{"compound": "RhAl3", "space_group": "P4/nmm", "method": "PBEsol", "calculated band gap [eV]": 0.0}
{"compound": "Ni2SnSb", "space_group": "P-6m2", "method": "r2SCAN+rVV10", "calculated band gap [eV]": 0.0}
{"compound": "Hg4ZnS5", "space_group": "I-4m2", "system": "+1% uniaxial deformation along [100], cell otherwise fixed", "method": "Hartree-Fock", "calculated band gap [eV]": 6.7}
{"compound": "Ba3In2As4", "space_group": "C2/m", "method": "SOGGA11-X", "calculated band gap [eV]": 2.0}